DFT results

Na2GaCrO4 (P2/m) / r2SCAN+U / nearest neighbours (Ga–O) 2.01 Å / nearest neighbours (Cr–O) 2.02 Å / nearest neighbours (Na–O) 2.35 Å
BiGaTeO6 (P312) / DFT (r2SCAN) / field gradient Vzz (Bi) -9.90 ×10²¹ V/m² / field gradient's asymmetry (Bi) 0.00 / quadrupole coupling size (Bi) 101 MHz / highest NQR line (Bi) 16.8 MHz / field gradient Vzz (Ga) 2.15 ×10²¹ V/m² / field gradient's asymmetry (Ga) 0.00
HfGaGe (Cmcm) / DFT (r2SCAN) / mean Bader charge (Hf) 1.40 e / mean Bader charge (Ga) -0.39 e / mean Bader charge (Ge) -1.02 e
C6H4O2NBr (P-1) / r2SCAN+rVV10 / electrons per atom (filled shells, N 2p) 2.0 / band centre from the valence band top (filled shells, N 2p) -7.66 eV / electrons per atom (filled shells, Br 4p) 5.0 / band centre from the valence band top (filled shells, Br 4p) -1.81 eV